Computed values

We ran DFT-r2SCAN on triclinic LaNbO6Te [#2] and found that its κ_lat along the a axis at 300 K from the phonon Boltzmann equation in r2SCAN is 3.00 W/m-K, its κL along b at 300 K (r2SCAN, phonon BTE) is 3.76 W/m-K, its c-axis κ_lat at 300 K from first-principles Boltzmann transport (r²SCAN) is 2.35 W/m-K, its r2SCAN BTE mean free path Λ50 at 50% thermal conductivity accumulation at 300 K is 26.6 nm, its κL (avg., isotopically pure, 300 K, r2SCAN-BTE) is 2.98 W/m-K and its four-phonon contribution to the total scattering rate of heat-carrying phonons at 300 K (BTE, r2SCAN) is 6.3 %.
When VTe4 [P4/mcc] is calculated with r2SCAN+rVV10 (remark: without scattering by spins), the κ_lat along the a axis at 300 K from the phonon Boltzmann equation in r2SCAN is 3.63 W/m-K, the κL along b at 300 K (r2SCAN, phonon BTE) is 3.63 W/m-K, the c-axis κ_lat at 300 K from first-principles Boltzmann transport (r²SCAN) is 7.49 W/m-K, the κL (avg., isotopically pure, 300 K, r2SCAN-BTE) is 5.03 W/m-K and the maximum directional lattice thermal conductivity at 300 K from the Boltzmann transport equation with r2SCAN is 7.49 W/m-K.
When monoclinic SnZrO4 [#13] is calculated with DFT-r2SCAN, the κ_lat along the a axis at 300 K from the phonon Boltzmann equation in r2SCAN is 13.84 W/m-K, the κL along b at 300 K (r2SCAN, phonon BTE) is 10.04 W/m-K, the c-axis κ_lat at 300 K from first-principles Boltzmann transport (r²SCAN) is 13.42 W/m-K, the r2SCAN BTE mean free path Λ50 at 50% thermal conductivity accumulation at 300 K is 46.9 nm, the κL (avg., isotopically pure, 300 K, r2SCAN-BTE) is 12.62 W/m-K and the four-phonon contribution to the total scattering rate of heat-carrying phonons at 300 K (BTE, r2SCAN) is 2.7 %.
When Cs4ZnBeSn2Te8 [Cc] is calculated with r2SCAN+rVV10, the κ_lat along the a axis at 300 K from the phonon Boltzmann equation in r2SCAN is 0.35 W/m-K, the κL along b at 300 K (r2SCAN, phonon BTE) is 0.34 W/m-K, the c-axis κ_lat at 300 K from first-principles Boltzmann transport (r²SCAN) is 0.20 W/m-K, the r2SCAN BTE mean free path Λ50 at 50% thermal conductivity accumulation at 300 K is 14.2 nm, the κL (avg., isotopically pure, 300 K, r2SCAN-BTE) is 0.29 W/m-K and the four-phonon contribution to the total scattering rate of heat-carrying phonons at 300 K (BTE, r2SCAN) is 20.1 %.
We ran DFT-r2SCAN on orthorhombic ZrGd2O5 [#63] (remark: without scattering by spins) and found that its κ_lat along the a axis at 300 K from the phonon Boltzmann equation in r2SCAN is 9.78 W/m-K, its κL along b at 300 K (r2SCAN, phonon BTE) is 6.52 W/m-K, its c-axis κ_lat at 300 K from first-principles Boltzmann transport (r²SCAN) is 10.86 W/m-K, its κL (avg., isotopically pure, 300 K, r2SCAN-BTE) is 9.10 W/m-K and its maximum directional lattice thermal conductivity at 300 K from the Boltzmann transport equation with r2SCAN is 10.86 W/m-K.
We ran DFT-r2SCAN on hexagonal AlInO3 [#194] and found that its κ_lat along the a axis at 300 K from the phonon Boltzmann equation in r2SCAN is 30.14 W/m-K, its κL along b at 300 K (r2SCAN, phonon BTE) is 30.14 W/m-K, its c-axis κ_lat at 300 K from first-principles Boltzmann transport (r²SCAN) is 26.21 W/m-K, its r2SCAN BTE mean free path Λ50 at 50% thermal conductivity accumulation at 300 K is 103.1 nm, its κL (avg., isotopically pure, 300 K, r2SCAN-BTE) is 28.88 W/m-K and its four-phonon contribution to the total scattering rate of heat-carrying phonons at 300 K (BTE, r2SCAN) is 2.8 %.
We ran DFT-r2SCAN on cubic YLa3O6 [#206] and found that its κ_lat along the a axis at 300 K from the phonon Boltzmann equation in r2SCAN is 6.42 W/m-K, its κL along b at 300 K (r2SCAN, phonon BTE) is 6.42 W/m-K, its c-axis κ_lat at 300 K from first-principles Boltzmann transport (r²SCAN) is 6.42 W/m-K, its r2SCAN BTE mean free path Λ50 at 50% thermal conductivity accumulation at 300 K is 87.9 nm, its κL (avg., isotopically pure, 300 K, r2SCAN-BTE) is 6.42 W/m-K and its four-phonon contribution to the total scattering rate of heat-carrying phonons at 300 K (BTE, r2SCAN) is 3.0 %.
We ran DFT-r2SCAN on CuPt-type In0.5Ga0.5P and found that its κ_lat along the a axis at 300 K from the phonon Boltzmann equation in r2SCAN is 45.74 W/m-K, its κL along b at 300 K (r2SCAN, phonon BTE) is 45.74 W/m-K, its c-axis κ_lat at 300 K from first-principles Boltzmann transport (r²SCAN) is 42.45 W/m-K, its r2SCAN BTE mean free path Λ50 at 50% thermal conductivity accumulation at 300 K is 332.1 nm, its κL (avg., isotopically pure, 300 K, r2SCAN-BTE) is 45.84 W/m-K and its four-phonon contribution to the total scattering rate of heat-carrying phonons at 300 K (BTE, r2SCAN) is 20.0 %.